Simulation summary

ordered Cd0.5Hg0.5Se in R3m, rhombohedral by DFT-r2SCAN => volume 29 Å³ per atom